Calculated properties

Vacancy-mediated migration of K in tantalum diboride (TaB2) in P6/mmm, No. 191 (on Ta's site, paired with a vacancy of Ta) was studied in PBEsol on r2SCAN geometries (remark: not checked against measurements; activation energies built on it missed their lab check), where its barrier to migration parallel to the (001) plane equals 6.72 eV, its upper limit on the migration energy for diffusion in all three dimensions equals 8.91 eV and its energy of the highest solute–vacancy exchange transition state above the lowest-energy solute–vacancy pair equals 3.77 eV.